First-principles data

1. RhCl(CO)2(ads) → Rh(CO)2(ads) + Cl(ads) on Rh(211) at a CH3 precoverage of 7.5 nm⁻², simulation cell of 1.07 nm² in the surface plane: rev-vdW-DF2 (remark: this method missed its lab check on clean surfaces' barriers; the barrier may be too high, as the path starts above the reactants' lowest state; the saddle has no imaginary mode on a rigid slab) transition-state energy relative to the gas-phase reactant -1.65 eV
2. reaction Ir(MeCp)(chd)* → Ir(cyclo[CH2CHCHCHCHCH])(MeCp)* + H* on Ir(211) precovered with 1.6 (MeCp) per nm², 1.82 nm² cell, chd: 1,3-cyclohexadiene: optB88-vdW//rev-vdW-DF2 (remark: the same calculation in rev-vdW-DF2 missed its lab check on clean surfaces' barriers) transition-state energy relative to the gas-phase reactant -1.91 eV
3. MoO2Cl2* → MoOCl2* + O* on Mo(321) precovered with 5.4 Si/nm², simulation cell of 1.11 nm² in the surface plane: rev-vdW-DF2 (remark: this method missed its lab check on clean surfaces' barriers) transition-state energy relative to the gas-phase reactant -3.56 eV, transition-state energy relative to that on the clean surface, both referenced to the gas phase 2.33 eV
4. reaction Ru(acac)2(CO)2* → Ru(CH3C(O)CHC(CH2)O)(acac)(CO)2* + H* on Ru(10-15) precovered with 1.2 acac per nm², 1.69 nm² cell, acac: acetylacetonate: RPBE//rev-vdW-DF2 (remark: any barrier to entering the layer is left out) transition-state energy relative to the gas-phase reactant 2.04 eV